Simulation summary

- thallium monotelluride (TlTe) in No. 140: r2SCAN net magnetic moment μ 0.00 μB/atom